Simulation summary

- intermetallic Sr3Zn9Al2 [Immm]: r²SCAN interband ε2 (3 eV) 10, interband ε2 (5 eV) 4.1
- phase A (Mg7Si2O8(OH)6): r²SCAN gap slope with pressure 89.2 meV/GPa, theoretical gap slope with log volume -9.37 eV, theoretical least direct gap slope with log volume -10.0 eV, hydrostatic bulk modulus 105 GPa
- Ca2AuBi [Fm-3m]: r2SCAN+rVV10 mean electron effective mass 0.21 electron masses
- Pt5ZnGe [P4/mmm]: r²SCAN states at the Fermi level 0.61 per eV per atom
- lithium manganese scandium sulfide (Li2MnScS4) [P2/m]: r²SCAN volume 17.1 Å³ per atom
- strontium zinc bismuth arsenide (Sr2ZnBiAs) [P21/m]: r2SCAN+rVV10 formation energy -0.98 eV per atom
- HfNH [F-43m]: r2SCAN shifted to the HSE06 gap refractive index at long wavelengths 2.85, electronic permittivity 8.12, refractive index at 589 nm 3.06, Abbe number 10, onset of direct absorption at 1 per μm 3.31 eV, theoretical onset above band gap 0.29 eV
- irarsite (IrAsS) [P213]: r²SCAN volume 16.4 Å³ per atom
- intermetallic Rh5Ga4Sn [P4/mmm]: r²SCAN colour CIELAB (L*) 74, colour CIELAB (a*) -2, colour CIELAB (b*) 0.00, colour CIELAB (C*) 2
- intermetallic MgPdGa2 [Cmcm]: r²SCAN bulk modulus 94 GPa
- europium niobium oxide (Eu2Nb2O7) [C2/m]: r²SCAN site moments (Eu) 6.56 μB, site moments (Nb) 0.09 μB
- strontium manganese aluminum telluride (Sr2MnAlTe5) [Cmc21]: r2SCAN+rVV10 nearest neighbours (Al–Te) 2.57 Å, nearest neighbours (Mn–Te) 2.76 Å, nearest neighbours (Sr–Te) 3.23 Å
- intermetallic ReAl6 [Cmcm]: r²SCAN plasma frequency 3.20 eV, rms Fermi velocity 5.63 ×10⁵ m/s, resistivity times mean free path 29.0 ×10⁻¹⁶ Ω m², lowest plasma frequency 2.44 eV, highest plasma frequency 3.58 eV, resistivity times mean free path along best axis 22.0 ×10⁻¹⁶ Ω m²
- manganese cobalt boride (Mn3CoB4) [Pm]: r²SCAN field gradient Vzz (Co) -4.58 ×10²¹ V/m², field gradient's asymmetry (Co) 0.49, quadrupole coupling size (Co) 46.5 MHz, highest NQR line (Co) 9.71 MHz
- FeTi4(PO4)6 [P-1]: r2SCAN+U electrons per atom (filled shells, Fe 3d) 6.1, band centre from the valence band top (filled shells, Fe 3d) -3.29 eV, electrons per atom (filled shells, Ti 3d) 1.9, band centre from the valence band top (filled shells, Ti 3d) -4.80 eV, electrons per atom (filled shells, P 3p) 1.0, band centre from the valence band top (filled shells, P 3p) -6.09 eV
- CrH2F2 [C2/m]: HSE theoretical band gap 4.73 eV